Formula  Symmetry  Method  Remark  CBM effective mass [m₀]
Li2GeS3  Cc  DFT (PBE)  doubtful  0.63
MgSn2Zn3Se6  P31m  DFT (PBE)  doubtful: the gap is so narrow that the bands may be inverted  0.36